DFT results

[MS0] tetragonal PbCaF4 in I41/amd: ΔEf = -3.14 eV per atom
[r²SCAN] trigonal TiMo2Si2C5 in P3m1: theoretical density = 5.005 g/cm^3, ⟨dNN⟩ = 1.946 Å, unit cell dimension a = 3.168 Å, cell parameter along the c axis = 13.59 Å, mean Mo-site bond distance (CN = 4) = 2.023 Å
[r²SCAN] cubic VCu3 in Fm-3m: unit cell dimension a = 5.753 Å, theoretical density = 8.429 g/cm^3, ⟨dNN⟩ = 2.491 Å
[r²SCAN] tetragonal Sr4PbTeSe4 in I4/m: lowest optical-branch frequency at the BZ center (negative for an imaginary mode) = 43.57 1/cm, average ε∞ = 6.517, n∞ (orientational average) = 2.553, linear birefringence (e-ray index minus o-ray index) = 0.454
[HSE06] Ti3Mo3Sb2 in R32: ΔEf = -0.40 eV per atom
[LDA] tetragonal MgNb2Ni3 in P4/mmm, +1.6% biaxial strain parallel to (001): calculated energy gap = 0.00 eV
[r²SCAN] monoclinic NiPdAg2O4 in P2/m, -1% biaxial strain parallel to (001): lowest optical-branch frequency at the BZ center (negative for an imaginary mode) = 27.57 1/cm
[PBEsol] tetragonal LaScAg2F8 in I4/mmm: average ε∞ = 2.991, n∞ (orientational average) = 1.729, linear birefringence (e-ray index minus o-ray index) = 0.000
[MS1] rhombohedral CuPtF6 in R-3: DOS near EF (about ±0.2 eV) = 0.615 states/eV per atom, spin polarization near the Fermi level = -100 %, largest on-site spin moment = 0.809 μ_B
[HSE06] Pb3SnSe4 in R-3m: calculated energy gap = 0.47 eV
[HSE06] tetragonal Ti4AuCu in P4/mmm: DOS near EF (about ±0.2 eV) = 0.311 states/eV per atom
[HSE06] orthorhombic ordered Ba0.25Ca0.75O in Cmmm: theoretical density = 4.262 g/cm^3, ⟨dNN⟩ = 2.452 Å, unit cell dimension a = 7.104 Å, b lattice parameter = 10.01 Å, cell parameter along the c axis = 3.523 Å, mean Ca–neighbor distance (6 nearest neighbors) = 2.470 Å
[PET-OMAD-S (machine-learned potential)] In2SnS in I-42d: ΔEf = -0.19 eV per atom
[HSE06] hexagonal AuInBi in P63mc: ΔEf = -0.07 eV per atom
[PBEsol] FeRhSi2 in P4/mmm: volume per atom = 11.7 Å^3/atom
[r²SCAN] cubic IrRh3 in Pm-3m: DOS near EF (about ±0.2 eV) = 1.216 states/eV per atom, mean Fermi velocity ⟨vF⟩ = 5.106 10⁵ m/s, free-carrier plasma energy averaged over all directions = 9.581 eV, ρ0λ averaged over transport directions = 3.607 10⁻¹⁶ Ω m²
[r²SCAN] MgZn4S5 in I-4: lowest optical-branch frequency at the BZ center (negative for an imaginary mode) = 96.45 1/cm, average ε∞ = 5.042, n∞ (orientational average) = 2.245, linear birefringence (e-ray index minus o-ray index) = -0.001
[PBEsol] MgCdPd3Si in R3m, -0.8% uniaxial strain along [1-100]: DOS near EF (about ±0.2 eV) = 0.209 states/eV per atom, energy relative to the unstrained structure = 0.529 meV atom⁻¹, axial stress under uniaxial loading (tensile positive) = -1.327 GPa
[HISS] C54 TiSi2 in Fddd, -1% biaxial strain in the (010) plane: calculated energy gap = 0.00 eV [lab value: unstrained TiSi2 (face-centred orthorhombic, Fddd): band gap 0 eV (a metal, no gap)]
[PBEsol] YZr2Au in P4mm (remark: without LO-TO splitting): highest Γ-point phonon frequency = 189 1/cm
[PBEsol] MoRe8 in I4/mmm: lowest optical-branch frequency at the BZ center (negative for an imaginary mode) = -93.41 1/cm
[r²SCAN] orthorhombic HfNi5 in Cmmm, using the HfPd5 cell parameters (remark: without LO-TO splitting): highest Γ-point phonon frequency = 125 1/cm
[HSE06] rhombohedral BaNi3 in R-3m, [0001] axis strained uniaxially by +2%: lowest optical-branch frequency at the BZ center (negative for an imaginary mode) = -178.1 1/cm
[PBEsol] Na2HgCl4 in Cmmm: lowest optical-branch frequency at the BZ center (negative for an imaginary mode) = 40.33 1/cm, average ε∞ = 3.060, n∞ (orientational average) = 1.749
[r²SCAN] rhombohedral Mo2N in R-3m: DOS near EF (about ±0.2 eV) = 0.536 states/eV per atom, mean Fermi velocity ⟨vF⟩ = 4.065 10⁵ m/s, free-carrier plasma energy averaged over all directions = 4.594 eV, ab-plane unscreened plasma frequency = 4.920 eV, Drude plasma frequency for light polarized along c = 3.861 eV, ρ0λ averaged over transport directions = 10.60 10⁻¹⁶ Ω m²
[r²SCAN] In2MnZnF6 in Fm-3m, -1% biaxial strain in the (110) plane: largest on-site spin moment = 4.413 μ_B, energy relative to the unstrained structure = 0.892 meV atom⁻¹, average of the two in-plane principal stresses (tension taken as positive) = -1.009 GPa
[LDA] InGa4P3As2 in R3m, +0.5% uniaxial strain along [11-20]: calculated lowest direct bandgap = 0.609 eV
[HSE06] InBPSb in Pmm2: DOS near EF (about ±0.2 eV) = 0.172 states/eV per atom
[r²SCAN] CuAlS2 in P-4m2: unit cell dimension a = 3.709 Å, cell parameter along the c axis = 5.325 Å, theoretical density = 3.505 g/cm^3, ⟨dNN⟩ = 2.279 Å [lab value: CuAlS2 (chalcopyrite, I-42d): density 3.47 g/cm³]
[LDA] rhombohedral CoAl4 in R-3m: DOS near EF (about ±0.2 eV) = 0.521 states/eV per atom, spin polarization near the Fermi level = -9.89 %, largest on-site spin moment = 0.401 μ_B
[PET-OMat-S (machine-learned potential)] tetragonal Li7O2Cl3 in I4/mmm, P = 1.5 GPa: volume per atom = 12.4 Å^3/atom
[PBEsol] Sc2BiSb5S12 in P1 (remark: doubtful): hole eff. mass (directional harmonic avg.) = 0.653 m_0